Calculated properties

Ba2PbSb2O8 (R-3m, #166)
functional: DFT (r2SCAN)
volumetric mass density: 6.36 g cm⁻³
formation energy ΔEcp relative to the most competing phases: 140 meV per atom
atomisation energy per atom: 4.64 eV atom⁻¹

MgZn4S5 (P3m1, #156)
functional: r²SCAN+rVV10
volumetric mass density: 3.71 g cm⁻³
formation energy ΔEcp relative to the most competing phases: 24 meV per atom
atomisation energy per atom: 3.49 eV atom⁻¹

Sr3SbP (P21/c, #14)
functional: r²SCAN+rVV10
volumetric mass density: 4.06 g cm⁻³
formation energy ΔEcp relative to the most competing phases: 43 meV per atom
atomisation energy per atom: 3.67 eV atom⁻¹

Sc2BiSe (P-6m2)
functional: DFT (r2SCAN)
volumetric mass density: 6.49 g cm⁻³
formation energy ΔEcp relative to the most competing phases: 64 meV per atom
atomisation energy per atom: 4.49 eV atom⁻¹
DOS at EF: 0.50 per eV per atom

popovite (Cu5O2(AsO4)2)
functional: r²SCAN+U
volumetric mass density: 5.30 g cm⁻³
formation energy ΔEcp relative to the most competing phases: 8 meV per atom

Ag3NbTe4 (P-43m, #215)
functional: r²SCAN+rVV10
volumetric mass density: 6.03 g cm⁻³
formation energy ΔEcp relative to the most competing phases: 5 meV per atom
atomisation energy per atom: 3.52 eV atom⁻¹

SrNi4O8 (R-3m, #166)
functional: DFT (r2SCAN)
volumetric mass density: 4.52 g cm⁻³
formation energy ΔEcp relative to the most competing phases: -12 meV per atom
atomisation energy per atom: 4.70 eV atom⁻¹

CdBe4Te5 (I-4m2)
functional: r²SCAN+rVV10
volumetric mass density: 5.28 g cm⁻³
formation energy ΔEcp relative to the most competing phases: 34 meV per atom
atomisation energy per atom: 3.36 eV atom⁻¹

Li2Ga2GeS6 (Fdd2, #43)
functional: DFT (r2SCAN)
volumetric mass density: 2.89 g cm⁻³
formation energy ΔEcp relative to the most competing phases: 33 meV per atom
atomisation energy per atom: 3.71 eV atom⁻¹

Na3MoN3 (Cc, #9)
functional: DFT (r2SCAN)
volumetric mass density: 3.26 g cm⁻³
formation energy ΔEcp relative to the most competing phases: -57 meV per atom
atomisation energy per atom: 3.86 eV atom⁻¹

TaBSe (R-3m)
functional: r²SCAN+D4
volumetric mass density: 9.88 g cm⁻³
formation energy ΔEcp relative to the most competing phases: -32 meV per atom
DOS at EF: 0.16 per eV per atom

Ba2Ta5O9 (P4/mmm, #123)
functional: DFT (r2SCAN)
volumetric mass density: 10.35 g cm⁻³
formation energy ΔEcp relative to the most competing phases: 15 meV per atom
atomisation energy per atom: 7.17 eV atom⁻¹
DOS at EF: 0.13 per eV per atom

LiHf4Se8 (R-3m)
functional: r²SCAN+rVV10
volumetric mass density: 7.24 g cm⁻³
formation energy ΔEcp relative to the most competing phases: 7 meV per atom
atomisation energy per atom: 5.38 eV atom⁻¹
DOS at EF: 0.30 per eV per atom

LiMgZr (P-3m1, #164)
functional: DFT (r2SCAN)
volumetric mass density: 2.98 g cm⁻³
formation energy ΔEcp relative to the most competing phases: 72 meV per atom
atomisation energy per atom: 2.96 eV atom⁻¹
DOS at EF: 0.74 per eV per atom

Gd3Cu3Sb4 (I-43d, #220)
functional: DFT (r2SCAN)
volumetric mass density: 8.59 g cm⁻³
formation energy ΔEcp relative to the most competing phases: -2 meV per atom
atomisation energy per atom: 4.22 eV atom⁻¹

Cu2MoBr6 (R-3, #148)
functional: r²SCAN+rVV10
volumetric mass density: 5.09 g cm⁻³
formation energy ΔEcp relative to the most competing phases: 46 meV per atom
atomisation energy per atom: 3.10 eV atom⁻¹